Task: estimate the PET-OMat-S (machine-learned potential) result for Y$_2$TaMoCSi$_2$ (Cm).
Answer: bulk modulus K 137 GPa

Q: What does TASK give for AlSiO3 (P-31m) (-2% uniaxial strain along [1-100]) (remark: doubtful)?
A: The m$_e$* is 1.39 m_0.